Simulation summary

When Mg4AsI5 [I4/mmm] is calculated with vdW-DF-C09, the calculated E_g (direct) is 1.248 eV.